DFT results

AuCdSn2 (space group P-6m2, #187), 75% unlike-species pairs, P-6m2 ordering
functional: DFT (PBE)
remark: doubtful
E − E(P-6m2 order, 50% unlike pairs): -20.50 meV atom⁻¹